According to optB88-vdW//rev-vdW-DF2, the reaction NH3* → NH2* + H* on Ru(10-15) precovered with 0.6 p-cymene per nm² (1.69 nm² cell, cymene: p-cymene) (remark: the same calculation in rev-vdW-DF2 missed its lab check on clean surfaces' barriers; the barrier may be too high, as the path starts above the reactants' lowest state; the search may have missed a lower arrangement of the layer) has an E_TS − E_IS, with the adsorbed reactant as initial state of 0.88 eV and a transition-state energy relative to the separately adsorbed products of 1.59 eV.